formula & symmetry & system & experiment & method & remark & calculated minimum direct band gap [eV] \\
\hline
chalcopyrite AlCuSe2 & - & -0.5% uniaxial strain along [001] & unstrained AlCuSe2 (chalcopyrite, I-42d): band gap = 2.67 eV (298 K) & DFT (r2SCAN) & - & 1.525 \\
Cd4HgS4Te & Imm2 & - & - & DFT (LDA) & doubtful: the gap is so narrow that the bands may be crossed or inverted & 0.058 \\